At the DFT-HSE06 level, Ag3AsS4 (Pmn2_1, no. 31) ((100) biaxial strain, ε = +2%) shows a longest distance from Ag to its first shell of neighbours of 2.617 Å and a strain normal to the (100) plane of -2.158 %. According to DFT (LDA), Ba2YAuO6 (P4/mmm, no. 123) (P4/mmm ordering, 33% unlike pairs) (remark: doubtful: it includes the strain energy of another functional's geometry) has an energy relative to the Fm-3m order of 158.9 meV/atom. According to DFT-PBEsol, PrAuO3 (R-3c, no. 167) (at the lattice parameters of PrCuO3) has a density of states within about 0.2 eV of the Fermi level of 1.276 states/eV per atom, a spin polarisation near the Fermi level of 87.76 % and a largest spin moment on one atom of 1.788 μB. According to DFT-HSE06, Cr3Pd (Pm-3n, no. 223) has an energy of formation of 1.18 eV/atom.